WC gives KLiSnN2 in #115 an arithmetic mean of the Voigt and Reuss shear moduli of 20.75 GPa, a polycrystalline Young's modulus (Hill) of 55.57 GPa, an elastic constant C11 of 132.3 GPa and an elastic constant C12 of 35.88 GPa.